Simulation summary

With MACE-MPA-0 (machine-learned potential), we obtain for the (10-10) surface of MgZn5O6 (P31m) (9.9 Å film) a surface energy of 0.93 J/m^2.